Simulation summary

1. junction between In₀.₅Al₀.₅As and GaAs₀.₅Sb₀.₅ on a (001) InP substrate: HSE06 with spin–orbit coupling conduction-band offset (GaAs₀.₅Sb₀.₅ minus In₀.₅Al₀.₅As) -0.0216 eV, valence-band offset (In₀.₅Al₀.₅As minus GaAs₀.₅Sb₀.₅) -0.667 eV, calculated energy gap of In₀.₅Al₀.₅As 1.43 eV, calculated energy gap of GaAs₀.₅Sb₀.₅ 0.741 eV
2. junction between silver niobate and BiGa₀.₅Sc₀.₅O₃ on a (001) BiGa₀.₅Sc₀.₅O₃ substrate: a dielectric-dependent hybrid with spin–orbit coupling (remark: this method failed a lab check: barrier for electrons) conduction-band offset (BiGa₀.₅Sc₀.₅O₃ minus AgNbO₃) 1.02 eV